Calculated properties

Al4ZnLiNi4Fe2 in Pm / PBE / mean bond length at the Zn site for 14-fold coordination 2.663 Å / mean bond length at the Li site for 14-fold coordination 2.656 Å